Computed values

We ran r²SCAN+rVV10 on a TlAsS$_{2}$(001) [P2$_{1}$/c]/NbFeSb(100) [F-43m] junction and found that its interfacial work of separation is 2.32 J/m2, its shortest interatomic distance across the interface is 2.21 Å and its interfacial dipole energy is 0.582 eV.